First-principles data

## Li2CaMnCl6 (R3)
r²SCAN+U results
m*_DOS (electrons): 14 m₀
effective density of states at the conduction band edge at room temperature: 1.3e+21 cm⁻³
energy separation to the next conduction band of the same spin: 0.00 eV
ΔE from CBM to opposite-spin CBM: 0.44 eV
mh*: 9.6 m₀
density of states effective mass of holes: 11 m₀